Calculated properties

Pt2SSe3 (space group Pm)
functional: PBE+D3(BJ)
remark: doubtful
density of states N(E) averaged over approximately EF ± 0.4 eV: 0.220 states/eV per atom